Computed values

Formula; Space group; Case; Method; Remark; Result
hafnium molybdenum nitride HfMoN2; No. 149; -; DFT-HSE06; -; average DOS within approximately ±0.4 eV of the Fermi level 0.244 states/eV per atom
hafnium zirconium germanide HfZrGe2; No. 26; (010) facet, d_slab = 10.7 Å; rev-vdW-DF2; doubtful: it includes the strain energy of another functional's geometry; surface formation energy 2.26 J/m2
(100) TiRb2Cl4Br2 surface; No. 139; d_slab = 10.7 Å; DFT-r2SCAN; -; electron affinity 4.90 eV
Mg2SeTe; No. 122; -; DFT-r2SCAN; -; formation energy per atom -1.25 eV atom⁻¹
YZn2Ga2 intermetallic; No. 139; -; DFT-PBEsol; -; "Hill-averaged shear modulus G_H 43.47 GPa; aggregate Young's modulus Y (VRH) 111.9 GPa; single-crystal elastic constant C11 131.9 GPa; single-crystal elastic constant C12 55.10 GPa; single-crystal elastic constant C13 69.56 GPa; single-crystal elastic constant C33 138.2 GPa"
scandium tin nitride Sc3SnN2; No. 194; neutral Sn interstitial, supercell size: 36 atoms, reference: pure elements; DFT-PBEsol; -; E_f 5.72 eV
InGaBi2 intermetallic; No. 122; (110) facet, d_slab = 4.6 Å; DFT-HSE06; -; calculated smallest direct gap 1.495 eV
MnIr2Al4; -; (0001) film, about 13 Å thick (on the ordered crystal's own axes), with In for the outermost Al; DFT-PBEsol; -; workfunction 3.97 eV
VNi2Te3; P21/m; neutral V interstitial, 24-atom cell; BEEF-vdW; -; "average DOS within approximately ±0.4 eV of the Fermi level 0.689 states/eV per atom; near-E_F spin polarization 18.07 %; total spin moment per cell 1.93 Bohr magnetons; maximum spin magnetic moment on a single atom 1.364 Bohr magnetons"
MoCr; Pm-3m; (110) surface, 8.4 Å film; DFT-HSE06; -; workfunction 4.77 eV
FePdNi intermetallic; No. 107; (100) facet, d_slab = 6.5 Å; PBEsol+SOC; -; "average DOS within approximately ±0.2 eV of the Fermi level 0.986 states/eV per atom; maximum spin magnetic moment on a single atom 3.021 Bohr magnetons; magnitude of the largest atomic orbital magnetic moment 0.078 Bohr magnetons"
strontium tin sulfide SrSnS2; No. 11; (110) facet, d_slab = 8.8 Å; DFT (LDA); doubtful: it includes the strain energy of another functional's geometry; surface formation energy 0.38 J/m2
MgSc2Sn2; P4/mbm; (100) surface, 7.4 Å film; DFT-r2SCAN; -; workfunction 3.49 eV
ruthenium tungsten oxide RuWO5; No. 51; -; HSEsol; -; average DOS within approximately ±0.4 eV of the Fermi level 0.127 states/eV per atom
manganese iron aluminum boride Mn3FeAl2B4; No. 8; -; SevenNet-l3i5 (machine-learned potential); -; volume per atom 9.1 Å^3/atom
RbKCuAs; P21/m; Ca substituting for Rb, 1 in 8; r2SCAN+SOC; -; "calculated maximum gap around the Fermi energy 1.296 eV; calculated gap between the highest occupied and lowest unoccupied levels 0.000 eV"
niobium vanadium oxide NbVO5; No. 62; Zr substituting for vanadium, site fraction 1/4; DD-RSH-CAM; doubtful: a hybrid seldom loses a moment, so this one has probably kept a false state from its start; "calculated maximum gap around the Fermi energy 2.588 eV; calculated gap between the highest occupied and lowest unoccupied levels 0.000 eV; total spin moment per cell 0.000 Bohr magnetons; maximum spin magnetic moment on a single atom 0.328 Bohr magnetons"
lanthanum scandium zirconium arsenide La2ScZrAs4; No. 10; -; HISS; -; average DOS within approximately ±0.4 eV of the Fermi level 0.222 states/eV per atom
Fe2SrNAs; No. 63; Ni substituting for As, site fraction 1/6; PET-OMat-S (machine-learned potential); -; ΔE_sub 2.15 eV
WMo2Al intermetallic; No. 131; neutral Mo-on-Al antisite, periodic cell with 32 atoms; DFT-r2SCAN; -; "average outward breathing displacement of the defect's nearest neighbours 0.015 Å; largest displacement magnitude among host-lattice atoms 0.023 Å"
YB6 (yttrium hexaboride); No. 221; Gd substituting for Y, site fraction 1/8; DFT-HSE06; -; "average DOS within approximately ±0.4 eV of the Fermi level 0.108 states/eV per atom; near-E_F spin polarization -0.52 %; total spin moment per cell 7.043 Bohr magnetons; maximum spin magnetic moment on a single atom 7.048 Bohr magnetons"
sodium lithium cobalt hydride Na2LiCoH6; No. 164; (11-20) facet, d_slab = 7.5 Å; DFT-r2SCAN; -; surface formation energy 0.47 J/m2
FeCuPd8Pt; Cm; -; DFT-PBEsol; -; "average DOS within approximately ±0.4 eV of the Fermi level 1.123 states/eV per atom; near-E_F spin polarization -12.37 %; maximum spin magnetic moment on a single atom 3.259 Bohr magnetons; mixing energy relative to Fe2Pd8Pt and Cu2Pd8Pt in the C2/m structure -5.325 meV/atom"
Sn3TaS4Se4; No. 10; neutral Se-site vacancy (next to 1 Sn and 2 Ta), supercell size: 24 atoms, reference: pure elements; rVV10; -; E_f 1.16 eV